Calculated properties

Task: estimate the r2SCAN with HSE06 band edges result for F on Se's site in BiCoSe (space group P213) (in the growth that favours it most).
Answer: formation energy with Fermi level at valence band top (charge +1) 1.40 eV and formation energy with Fermi level at valence band top (charge 0) 2.19 eV

Task: estimate the r2SCAN with HSE06 band edges result for a Zn-site vacancy in ordered inverse spinel Zn<sub>2</sub>TiO<sub>4</sub> (Wyckoff position 4a at (0, 0.24, 0), chemical potentials most favourable to the defect).
Answer: formation energy with Fermi level at valence band top (charge +3) 1.24 eV, formation energy with Fermi level at valence band top (charge +2) 1.75 eV, formation energy with Fermi level at valence band top (charge +1) 2.54 eV and formation energy with Fermi level at valence band top (charge -2) 5.23 eV

Q: What does r2SCAN with HSE06 band edges give for Cl on O's site in MgSO4 (space group Cmcm) (site 8g at 0.23 0.46 0.25, in the growth that favours it most)?
A: The formation energy with Fermi level at valence band top (charge +1) is -0.31 eV, the formation energy with Fermi level at valence band top (charge 0) is 2.78 eV and the formation energy with Fermi level at valence band top (charge -1) is 7.36 eV.

Task: estimate the r2SCAN with HSE06 band edges result for interstitial Cs in triclinic Cs<sub>3</sub>LiTi<sub>7</sub>O<sub>16</sub> (space group P1) (optimal growth conditions for forming the defect) (remark: further charges may be stable).
Answer: formation energy with Fermi level at valence band top (charge +1) -2.11 eV and formation energy with Fermi level at valence band top (charge 0) 1.71 eV

Q: What does r2SCAN with HSE06 band edges give for Si on Al's site in rhombohedral LaAlO3 (space group R-3c) (in the growth that favours it most) (remark: further charges may be stable)?
A: The formation energy with Fermi level at valence band top (charge +1) is -2.96 eV.

Q: What does r2SCAN+rVV10 with HSE06 band edges give for N on the Se site in rhombohedral SrCaTeSe (space group R3m) (optimal growth conditions for forming the defect) (remark: further charges may be stable)?
A: The formation energy with Fermi level at valence band top (charge +1) is 2.71 eV, the formation energy with Fermi level at valence band top (charge 0) is 2.25 eV and the formation energy with Fermi level at valence band top (charge -1) is 2.95 eV.

Q: What does r2SCAN with HSE06 band edges give for Be on the B site in orthorhombic Mg<sub>2</sub>(BO<sub>3</sub>)F (space group Pnma) (optimal growth conditions for forming the defect)?
A: The formation energy with Fermi level at valence band top (charge 0) is 2.19 eV and the formation energy with Fermi level at valence band top (charge -1) is 4.05 eV.

Q: What does r2SCAN+rVV10 with HSE06 band edges give for a Se-site vacancy in monoclinic BiAsSe<sub>3</sub> (space group P2<sub>1</sub>/m) (Wyckoff site 2e at 0.58, 0.25, 0.37, growth conditions giving the lowest defect formation energy) (remark: further charges may be stable; By its imaginary polar vibration the perfect crystal would distort at 0 K, and these numbers are for the undistorted form)?
A: The formation energy with Fermi level at valence band top (charge +2) is -0.33 eV and the formation energy with Fermi level at valence band top (charge 0) is 0.56 eV.

Task: estimate the r2SCAN+rVV10 with HSE06 band edges result for antisite Ga on the Cu sublattice in monoclinic CuGaTeSe (space group Cc) (optimal growth conditions for forming the defect) (remark: further charges may be stable).
Answer: formation energy with Fermi level at valence band top (charge +2) 0.03 eV and formation energy with Fermi level at valence band top (charge 0) 1.72 eV

Q: What does r2SCAN with HSE06 band edges give for Si vacancy in AgGaSiS4 (space group I-4) (in the growth that favours it most) (remark: further charges may be stable)?
A: The formation energy with Fermi level at valence band top (charge +2) is 0.80 eV, the formation energy with Fermi level at valence band top (charge +1) is 1.57 eV, the formation energy with Fermi level at valence band top (charge 0) is 2.16 eV, the formation energy with Fermi level at valence band top (charge -1) is 4.46 eV, the formation energy with Fermi level at valence band top (charge -2) is 6.45 eV and the formation energy with Fermi level at valence band top (charge -3) is 9.42 eV.

Q: What does r2SCAN with HSE06 band edges give for antisite Y on the Ga sublattice in monoclinic Sr<sub>6</sub>Y<sub>2</sub>Ga<sub>4</sub>O<sub>15</sub> (space group C2) (4c position, (x, y, z) = (0.01, 0.51, 0.23), growth chemical potentials minimizing the defect's E<sub>form</sub>)?
A: The formation energy with Fermi level at valence band top (charge +2) is -1.08 eV, the formation energy with Fermi level at valence band top (charge +1) is -0.59 eV, the formation energy with Fermi level at valence band top (charge 0) is 0.82 eV, the formation energy with Fermi level at valence band top (charge -1) is 6.36 eV and the formation energy with Fermi level at valence band top (charge -2) is 10.12 eV.

Q: What does r2SCAN+rVV10 with HSE06 band edges give for a Ga-site vacancy in tetragonal Ga<sub>2</sub>TeSe<sub>2</sub> (space group I4<sub>1</sub>md) (optimal growth conditions for forming the defect)?
A: The formation energy with Fermi level at valence band top (charge +1) is 1.40 eV, the formation energy with Fermi level at valence band top (charge 0) is 1.99 eV, the formation energy with Fermi level at valence band top (charge -1) is 2.65 eV, the formation energy with Fermi level at valence band top (charge -2) is 4.45 eV and the formation energy with Fermi level at valence band top (charge -3) is 6.39 eV.

Task: estimate the r2SCAN with HSE06 band edges result for an interstitial Cu atom in rhombohedral CaCN<sub>2</sub> (space group R-3m) (optimal growth conditions for forming the defect) (remark: further charges may be stable).
Answer: formation energy with Fermi level at valence band top (charge +2) 0.57 eV, formation energy with Fermi level at valence band top (charge +1) 0.52 eV, formation energy with Fermi level at valence band top (charge 0) 3.88 eV, formation energy with Fermi level at valence band top (charge -1) 7.18 eV, formation energy with Fermi level at valence band top (charge -2) 12.29 eV and formation energy with Fermi level at valence band top (charge -3) 17.19 eV

Task: estimate the r2SCAN with HSE06 band edges result for antisite Mg on the Si sublattice in tetragonal Cu<sub>2</sub>MgSiS<sub>4</sub> (space group I-42m) (optimal growth conditions for forming the defect) (remark: further charges may be stable).
Answer: formation energy with Fermi level at valence band top (charge -2) 4.21 eV

Task: estimate the r2SCAN with HSE06 band edges result for Tb on the Sr site in orthorhombic Sr<sub>2</sub>BN<sub>2</sub>F (space group Pnma) (4c position, (x, y, z) = (0.03, 0.25, 0.16), growth chemical potentials minimizing the defect's E<sub>form</sub>).
Answer: formation energy with Fermi level at valence band top (charge +1) -2.03 eV

Q: What does r2SCAN with HSE06 band edges give for interstitial Ge in triclinic Lu<sub>2</sub>Ge<sub>2</sub>O<sub>7</sub> (space group P-1) (optimal growth conditions for forming the defect)?
A: The formation energy with Fermi level at valence band top (charge +4) is -7.36 eV, the formation energy with Fermi level at valence band top (charge +3) is -4.16 eV, the formation energy with Fermi level at valence band top (charge +2) is -2.51 eV, the formation energy with Fermi level at valence band top (charge +1) is 1.14 eV, the formation energy with Fermi level at valence band top (charge 0) is 4.27 eV and the formation energy with Fermi level at valence band top (charge -1) is 8.96 eV.